First-principles data

AgCrTe<sub>2</sub> (R-3m, No. 166), (11-20)-oriented surface, 5.9 Å thin film by DFT-r2SCAN => electronic density of states near the Fermi level (within about 0.2 eV) 0.235 states/eV per atom, spin polarisation in the vicinity of the Fermi level 97.59 %, maximum local spin moment 3.570 μ_B
Ti<sub>6</sub>CN<sub>2</sub> (P4<sub>2</sub>/mnm, No. 136), oxygen replacing nitrogen, substituted fraction x = 1/8 by MACE-MPA-0 (machine-learned potential) => substitution energy -1.78 eV
Mg3Pb4S3Se4 (Cm), Cl substituting for Se (site 4 of 4), 1 in 12 by DFT-HSE06 => calculated largest E<sub>g</sub> near the Fermi energy 0.511 eV, calculated highest occupied to lowest unoccupied eigenvalue gap 0.000 eV
Cu<sub>7</sub>IrAl<sub>8</sub>O<sub>16</sub> (C2/m, No. 12), dopants close together by DFT-PBEsol => net μ<sub>spin</sub> per cell 2 μ_B, maximum local spin moment 0.568 μ_B
Y<sub>2</sub>Cu<sub>2</sub>Ga (C2/c, No. 15) by DFT-PBEsol => Debye temperature (elastic) 274.1 K
La<sub>3</sub>IrSn<sub>3</sub>Ge<sub>2</sub> (P-62m, No. 189) by mBEEF => electronic density of states near the Fermi level (within about 0.2 eV) 0.548 states/eV per atom
Rh<sub>2</sub>ZnIn<sub>5</sub> (P4<sub>2</sub>/m, No. 84), neutral rhodium vacancy, 32-site supercell by DFT-HSE06 => electronic density of states near the Fermi level (within about 0.4 eV) 0.229 states/eV per atom
HfZrMo (I4mm), (100) surface, 8.4 Å film by DFT-HSE06 => electronic density of states near the Fermi level (within about 0.2 eV) 0.877 states/eV per atom
Mg<sub>3</sub>Pb<sub>3</sub>P<sub>2</sub>TeO<sub>14</sub> (P321, No. 150), silicon replacing phosphorus, substituted fraction x = 1/4 by DFT-r2SCAN => net μ<sub>spin</sub> per cell 1 μ_B, maximum local spin moment 0.122 μ_B
NpPd2Ge2 (I4/mmm) by PBEsol+SOC => electronic density of states near the Fermi level (within about 0.2 eV) 1.586 states/eV per atom, maximum local spin moment 3.278 μ_B, maximum absolute local orbital moment 3.760 μ_B
chalcopyrite AgAlS2 (I-42d) by DFT-PBEsol => C<sub>44</sub> 25.64 GPa, polycrystalline Poisson's ratio ν (Hill average) 0.370, polycrystalline longitudinal sound velocity 5.073 km/s, transverse acoustic velocity v<sub>T</sub> in polycrystalline form 2.301 km/s, Debye temperature (elastic) 281.4 K
Co3PtPd2 (P3m1), Zn substituting for Pd (site 1 of 2), 12.5% Zn by DFT-PBEsol => electronic density of states near the Fermi level (within about 0.4 eV) 1.017 states/eV per atom, spin polarisation in the vicinity of the Fermi level -60.68 %, net μ<sub>spin</sub> per cell 24.04 μ_B, maximum local spin moment 1.926 μ_B
L12 NbRu<sub>3</sub>, aluminum replacing niobium, 25% Al substitution by MS-B86bl => electronic density of states near the Fermi level (within about 0.4 eV) 1.125 states/eV per atom
face-centered cubic aluminum, (001)-oriented surface, 10.0 Å thin film by PET-OMAD-S (machine-learned potential) => E<sub>surf</sub> 1.07 J/m2 [expt.: Al (Fm-3m): mean surface energy 0.98 J/m² (crystal-vapor)]
Ti<sub>2</sub>Ge (P-62m, No. 189) by AM05 => electronic density of states near the Fermi level (within about 0.4 eV) 0.728 states/eV per atom
BaSrGe (F-43m, No. 216) by DFT-PBEsol (remark: doubtful: the gap is so narrow that the bands may be crossed or inverted) => calculated band gap E<sub>g</sub> 0.07 eV
PdGeSe<sub>4</sub> (P2/m, No. 10), atomically thin sheet, number of layers: 1 by vdW-DF-cx => EA 5.29 eV
Al<sub>7</sub>PAs<sub>6</sub> (R3m, No. 160), neutral arsenic vacancy (site 6 of 6), vs. pure elements, 42 atoms/cell by r²SCAN+rVV10 (remark: doubtful: it includes the strain energy of another functional's geometry) => formation energy E<sub>f</sub> 4.54 eV
TaMoS<sub>3</sub>Se (P3m1, No. 156), neutral selenium antisite on the sulfur site (site 4 of 6), 36-site supercell by r²SCAN+D3(BJ) => electronic density of states near the Fermi level (within about 0.4 eV) 0.349 states/eV per atom
Co4Pd (P-3m1), (10-10) surface, 8.8 Å film by DFT-PBEsol => mean nearest-neighbour (NN) spacing 2.419 Å, film thickness measured between the outermost atomic centers 7.653 Å, separation of the closest pair of atoms 2.360 Å
Ag5Se4 (I4/m) by DFT-r2SCAN => electronic density of states near the Fermi level (within about 0.2 eV) 0.460 states/eV per atom
Sc<sub>4</sub>Ir<sub>2</sub>In (R-3m, No. 166), neutral scandium vacancy (10-fold site), vs. pure elements, 49 atoms/cell by MACE-MPA-0 (machine-learned potential) => formation energy E<sub>f</sub> 1.43 eV
ScPt<sub>5</sub>Zn<sub>4</sub> (P4/mmm, No. 123), (101)-oriented surface, 11.4 Å thin film by DFT-HSE06 => E<sub>vac</sub> − E<sub>F</sub> 4.44 eV
W<sub>6</sub>Nb<sub>3</sub>Mo<sub>3</sub>Pt<sub>4</sub> (Fmm2, No. 42) by PET-OMAD-S (machine-learned potential) => V/N 15.7 Å3/atom